Calculated properties

Within harmonic transition-state theory on optB88-vdW//rev-vdW-DF2, the surface reaction Mo(NH3)(CO)3(ads) → Mo(CO)3(ads) + NH3(ads) on Mo/N-terminated β-Mo2N(001) (remark: the same calculation in rev-vdW-DF2 missed its lab check on barriers; the program warned about an electronic state) is found to have a log10 k_b (s⁻¹ per site, unit coverages) at 300 °C of 8.3.